DFT results

## interstitial H in amorphous In-Ga-Zn-O with an In:Ga:Zn atomic ratio of 1:4:1
HISS results
remark: a learned potential made the glass; not checked against measurements; some of its traps are shallow in r2SCAN, and may ionise in a larger cell
inter-sample standard deviation of the +1/-1 thermodynamic charge transition level, between the lowest-energy sites of each charge state: 0.15 eV